Calculated properties

HfSSe, neutral antisite Se on the S sublattice in a sheet, 36-atom simulation cell by HSE06 hybrid DFT → calculated largest gap near EF 1.385 eV, calculated E_LUMO − E_HOMO 1.385 eV
Li₂AgPb, (110)-oriented slab, thickness ~9 Å, Sb replacing the outermost Pb atoms by DFT (PBE) → density of states within about 0.2 eV of the Fermi energy 0.267 states/eV per atom
RuIn₃ (#136), (001) slab, film thickness 7.4 Å by PET-OMAD-S (machine-learned potential) → E_surf 1.41 J/m2
In₆Al (#12), (100) slab, film thickness 11.7 Å by DFT-LDA → calculated electronic band gap 0.00 eV
Zr₃CN (#148), (0001) slab, film thickness 21.1 Å by PET-OMat-S (machine-learned potential) → E_surf 2.62 J/m2
MnFeNiPt₅ (#71) by DFT (PBEsol) → mean separation ⟨d⟩ between platinum and its 12 closest neighbors 2.701 Å
MgPd₆Au (#123) by DFT (PBE) → density of states within about 0.4 eV of the Fermi energy 0.841 states/eV per atom
Hf3Zr (P-6m2), (11-20) surface, 8.0 Å film by DFT (PBE) → mean nearest-neighbour distance 3.030 Å, geometric slab thickness excluding atomic radii 6.188 Å, min. internuclear distance 3.012 Å